With r2SCAN+SOC, we obtain for a neutral In-site vacancy in Al$_{2}$Ga$_{2}$InN$_{5}$ (I4mm, No. 107) (50-atom cell, from the pure elements) an E$_{f}$ of 3.66 eV.
Calculations on a neutral O-site vacancy (site 1 of 2) in YSrO (P$\bar{1}$, No. 2) (36-atom cell, from the pure elements) with DFT (LDA) (remark: doubtful: it includes the strain energy of another functional's geometry) yield an E$_{f}$ of 7.20 eV.
With DFT-PBEsol, we obtain for a neutral Al-on-Ge antisite in Al$_{3}$CuY$_{3}$Ge$_{2}$ (P31m, No. 157) (27-atom cell, from the pure elements) an E$_{f}$ of 1.01 eV.
With mBEEF, we obtain for a neutral Mo-on-W antisite in VWMoRu (F-43m) (32-atom cell, from the pure elements) (remark: doubtful: it includes the strain energy of another functional's geometry) an E$_{f}$ of 0.10 eV.